{"compound": "C4N5S3", "space_group": "P-1", "system": "at 4.5 GPa", "method": "MS-PBEl", "density of states N(E) averaged over approximately EF ± 0.4 eV [states/eV per atom]": 0.145}
{"compound": "Fe3Ce2LaGe9", "space_group": "Fmm2", "method": "SOGGA", "density of states N(E) averaged over approximately EF ± 0.4 eV [states/eV per atom]": 1.400}
{"compound": "Ru4Cu2NiAl7", "space_group": "C2/m", "method": "DFT (PBEsol)", "density of states N(E) averaged over approximately EF ± 0.4 eV [states/eV per atom]": 0.383, "isotropic shear modulus μ (Hill approximation) [GPa]": 82.93, "E_Hill [GPa]": 216.6, "Poisson's ratio (Hill)": 0.306, "longitudinal sound speed in the polycrystalline material [km s⁻¹]": 6.427, "polycrystalline transverse sound velocity [km s⁻¹]": 3.397}
{"compound": "In8CoSc2", "space_group": "P4/mmm", "method": "DFT (PBEsol)", "density of states N(E) averaged over approximately EF ± 0.4 eV [states/eV per atom]": 0.444, "isotropic shear modulus μ (Hill approximation) [GPa]": 32.75, "E_Hill [GPa]": 85.64, "single-crystal elastic constant C11 [GPa]": 127.9, "single-crystal elastic constant C12 [GPa]": 46.65, "single-crystal elastic constant C13 [GPa]": 48.55}
{"compound": "Sn2AuNi9", "space_group": "P4/mmm", "system": "on the lattice of Ni9InSn2", "method": "r2SCAN meta-GGA", "density of states N(E) averaged over approximately EF ± 0.4 eV [states/eV per atom]": 0.938, "spin polarization ratio near the Fermi energy [%]": -45.67, "highest spin magnetic moment among all atomic sites [μ_B]": 0.649}
{"compound": "Zn4Ni2ScY5", "space_group": "C2/m", "system": "+3% biaxial strain in the (001) plane", "method": "r2SCAN+rVV10+SOC", "density of states N(E) averaged over approximately EF ± 0.4 eV [states/eV per atom]": 0.656}
{"compound": "Mn2TaHf", "space_group": "I4_1/amd", "method": "MGGAC", "density of states N(E) averaged over approximately EF ± 0.4 eV [states/eV per atom]": 0.717, "spin polarization ratio near the Fermi energy [%]": -49.42, "highest spin magnetic moment among all atomic sites [μ_B]": 0.427}
{"compound": "TaS2", "space_group": "Pa-3", "method": "OFR2", "density of states N(E) averaged over approximately EF ± 0.4 eV [states/eV per atom]": 0.873}